Calculated properties

- Ru(PhEt)(chd) adsorbed on Ru(0001) precovered with 7.5 O per nm², 1.59 nm² cell, PhEt: ethylbenzene, chd: 1,3-cyclohexadiene: rev-vdW-DF2 (remark: this method missed its lab check on clean surfaces) chemisorption or physisorption energy (negative if bound) -1.52 eV, adsorption energy relative to that on the clean surface (positive = destabilized) 0.42 eV
- Si, S substitutional next to a N interstitial, charge +1, atom: S with 3 Si at 2.30 to 2.33 Å, part of the defect: r²SCAN ΔSCF (remark: such values missed their lab check, which had only other elements; one k-point can split like atoms by about 0.3 eV; less sure, as charge may have moved towards the hole) S 2p core-level binding energy shift relative to substitutional S on the Si site in charge state 0 0.53 eV, S 2p XPS shift due to final-state effects (referenced to sulfur substituting for silicon in the 0 charge state) 0.38 eV
- Pd single atom on pristine 1H-phase MoTe₂ monolayer, free-standing: r²SCAN+rVV10 (remark: this method missed its lab check) E_bind at the most favourable binding site, free-atom reference, positive when bound 2.87 eV, relative energy of the permeation transition state (reference: isolated atom) -1.84 eV, formation energy at the most stable site, referenced to bulk Pd 1.57 eV, ΔETS for passing through the sheet (ref. bulk Pd) 2.60 eV
- HfO₄Zr (Pc), Al-for-Hf substitution next to an O monovacancy, polar orthorhombic phase, Hf and Zr in alternate (001) planes, charge +2, spin 1/2, on the O site with 2 Hf and 2 Zr at a mean 2.19 Å, about C1 symmetry, nucleus: Hf with 7 O at 2.04 to 2.50 Å, 2.5 Å from the atom with the most spin: r²SCAN on HSE06 geometries Voronoi atomic spin population ρ -0.005 electrons
- clean (110) surface of molybdenum, reaction Hf(NMe2)4 → Hf(NMe2)3* + NMe2* (Hf(NMe2)4 = tetrakis(dimethylamido)hafnium) at a full inhibitor layer of ethanol (bound by EtOH → C2H5O* + ½ H2; 5.9 per nm²), less one molecule per cell,, 10 Pa gas pressure, 1.54 nm² cell: transition-state theory on r²SCAN+rVV10 (remark: not checked against measurements; the inhibitors move aside, over an unknown barrier; the reference layer relaxed to a lower form; with estimated vibrations) log10 of the prefactor of the reaction from the adsorbed state in s⁻¹ at 250 °C 9.0, log10 of the first-order rate constant for reaction of the adsorbed species, in s⁻¹, at 250 °C -15.0
- amorphous InGaZnO4 of low density (5.53 g/cm³), In atom (bonded to 5 O; to 6 O without the defect; 2.56 Å from the defect) at an O vacancy holding one H (charge +1; as H on metal; the missing O was bonded to 3 In and 1 Ga; nearest metals Ga at 1.9 Å, In at 2.5 Å, In at 2.5 Å, In at 2.6 Å and Ga at 3.3 Å): r2SCAN (remark: such values missed their lab check, which had only other elements; a learned potential made the glass) QCC C_Q for In-115 144 MHz, η (EFG) 0.43
- nitrogen vacancy (V_N) in the vicinity of the Si₃N₄/Si(001) interface, site in the amorphous Si₃N₄ film, 3.3 Å off interface 2, CN = 3 (Si): r2SCAN (remark: one site in one model; shallow levels aren't counted) stable charge q for EV ≤ EF ≤ EC of Si -1 e
- otherwise H-covered Si(001)-2×1, with its top three layers of Ge, reaction Cl* + H* → HCl(g) (recombinative desorption) with one atom from each of two neighbouring top atoms that aren't dimerised (GeH-Cl and GeH-H), in-plane supercell area 2.36 nm²: RPBE//r²SCAN+rVV10 (remark: r2SCAN+rVV10 missed its lab check on barriers; a lower path may exist) barrier height 1.64 eV, Eb,rev referenced to the adsorbed products 1.54 eV
- dissociative electron ionisation of an isolated IrH₂ molecule giving neutral IrH, H⁺ and 2 outgoing electrons: PBE0-D3(BJ)//ωB97X-D3(BJ) (remark: not checked against measurements) Eth (thermochemical, 0 K) 16.62 eV
- initially clean W(110) after adsorption of 4.7 F atoms per nm², 0.85 nm² slab cell: r²SCAN+rVV10 total number of ruptured back bonds in the cell 0.0
- amorphous SiOCN network in which 11% of the atoms are hydrogen (simulation cell Si₄₀O₄₀N₁₈C₁₀H₁₄), reaction Si-C + NH3 → Si-NH2 + H-C of one molecule with one Si-C bond, at one 1.98 Å bond picked for a low transition state and for a low product, with the attacked Si bonded to 2 O, 1 N and 1 C, and the leaving C to 2 H and 2 Si at angles of 97°, 109° and 140° to the bond: r²SCAN+rVV10 (remark: this method missed its lab check on reaction energies; the glass is a bond-switching model) energy change on reaction, starting from the free gas and the gas-free glass (negative when favoured) -2.58 eV
- amorphous In-Ga-Zn oxide (In:Ga:Zn = 5:1:3), Zn atom (bonded to 5 O; 3.95 Å from the defect) at an O vacancy holding one H (charge -1; as H on metal; the missing O was bonded to 1 Ga and 2 Zn; nearest metals Zn at 2.0 Å, Zn at 2.0 Å, Ga at 2.1 Å, In at 2.6 Å and Ga at 3.3 Å): LAK on r²SCAN geometries (remark: such values missed their lab check; a learned potential made the glass; metals trap two of the electrons, and in HSE06 such forms are almost never as stable as charge +1) ⁶⁷Zn NMR quadrupolar coupling parameter C_Q 14.6 MHz